Calculated properties

According to r²SCAN, tetragonal CuSn4 (space group P4/nbm) has a density of states within about 0.2 eV of the Fermi level of 0.422 states/eV per atom.
At the r2SCAN-L level, the (100) face of monoclinic Ti2Al5 (space group C2/m) (t_film = 17.0 Å) shows a density of states within about 0.2 eV of the Fermi level of 0.726 states/eV per atom.
According to HSEsol, the (11-20) face of trigonal AuAg4In (space group P3m1) (t_film = 8.9 Å) (remark: doubtful) has a density of states within about 0.2 eV of the Fermi level of 0.313 states/eV per atom.
According to r²SCAN, rhombohedral Ca4Au2Ge (space group R-3m) has a density of states within about 0.2 eV of the Fermi level of 0.291 states/eV per atom.
At the r2SCAN+SOC level, the (100) surface of YRh2B2C (space group I4/mmm) (9.4 Å film) shows a density of states within about 0.2 eV of the Fermi level of 0.276 states/eV per atom.
At the PBEsol level, the (010) face of orthorhombic Nb8Ge (space group Fmmm) (t_film = 9.7 Å) shows a density of states within about 0.2 eV of the Fermi level of 1.093 states/eV per atom.
At the r2SCAN+SOC level, the (110) surface of TiIrPdCu (space group F-43m) (4.3 Å film) shows a density of states within about 0.2 eV of the Fermi level of 0.568 states/eV per atom.
At the r²SCAN level, trigonal NbW2 (space group P-3m1) shows a density of states within about 0.2 eV of the Fermi level of 0.416 states/eV per atom and a mean Fermi velocity of 8.133 10⁵ m/s.
According to r²SCAN, the (100) face of tetragonal EuCuGa3 (space group I4mm) (t_film = 4.2 Å) (remark: not the ground state; doubtful) has a density of states within about 0.2 eV of the Fermi level of 0.952 states/eV per atom.
According to r²SCAN, the (100) face of monoclinic LaHfNbN3 (space group P2_1/m) (t_film = 16.7 Å) has a density of states within about 0.2 eV of the Fermi level of 0.366 states/eV per atom.
According to HSE03, the (010) face of orthorhombic ordered Pt3Ge1.5Si0.5 (space group Amm2) (t_film = 5.2 Å) has a density of states within about 0.2 eV of the Fermi level of 0.319 states/eV per atom.
At the v2-sregTM level, the (001) surface of GaAl2PAs2 (space group Immm) (17.0 Å film) shows a density of states within about 0.2 eV of the Fermi level of 0.353 states/eV per atom.
According to r²SCAN, the (100) surface of CaIrSn3 (space group I4mm) (4.7 Å film) has a density of states within about 0.2 eV of the Fermi level of 0.472 states/eV per atom.
According to LDA, the (110) face of tetragonal Hf3Au5 (space group P4/mmm) (t_film = 9.9 Å) has a density of states within about 0.2 eV of the Fermi level of 0.548 states/eV per atom.
According to SG4, the (010) face of orthorhombic Zr5C4N (space group Immm) (t_film = 9.3 Å) has a density of states within about 0.2 eV of the Fermi level of 0.236 states/eV per atom.
At the r²SCAN level, tetragonal CoPt5Ni4 (space group P4/mmm) shows a density of states within about 0.2 eV of the Fermi level of 0.974 states/eV per atom, a spin polarisation near the Fermi level of -64.72 % and a largest spin moment on one atom of 2.199 μB.
At the HSEsol level, the (100) surface of CuSn2 (space group Pnma) (5.3 Å film) (remark: doubtful) shows a density of states within about 0.2 eV of the Fermi level of 0.471 states/eV per atom.
At the r²SCAN level, the (110) face of tetragonal TaNbCrRu (space group P4mm) (t_film = 8.7 Å) (remark: doubtful: the cells may be in different spin or electronic states, so their differences needn't come from the stated change) shows a density of states within about 0.2 eV of the Fermi level of 0.934 states/eV per atom.
According to PBEsol, the (100) surface of Sr4Au2N (space group I4/mmm) (5.1 Å film) has a density of states within about 0.2 eV of the Fermi level of 0.757 states/eV per atom.
According to r²SCAN, the (110) face of tetragonal ZrAlMoN3 (space group I4mm) (t_film = 6.5 Å) (remark: doubtful) has a density of states within about 0.2 eV of the Fermi level of 0.496 states/eV per atom.
According to optPBE-vdW, a (10-10)-cut slab of TiCr2 (around 8 angstroms thick, outermost chromium swapped out for manganese) has a density of states within about 0.2 eV of the Fermi level of 1.140 states/eV per atom, a spin polarisation near the Fermi level of -0.07 % and a largest spin moment on one atom of 2.127 μB.
According to BLYP, Ir3Cu2 (space group R-3m) has a density of states within about 0.2 eV of the Fermi level of 0.948 states/eV per atom.
According to PBEsol+SOC, the (0001) face of trigonal Mn2Ga2Sn (space group P-3m1) (t_film = 5.0 Å) has a density of states within about 0.2 eV of the Fermi level of 0.829 states/eV per atom, a largest spin moment on one atom of 3.449 μB and a largest orbital moment on one atom, in size of 0.030 μB.
According to r²SCAN, the (001) face of orthorhombic Au3In (space group Pmmn) (t_film = 15.4 Å) has a density of states within about 0.2 eV of the Fermi level of 0.280 states/eV per atom.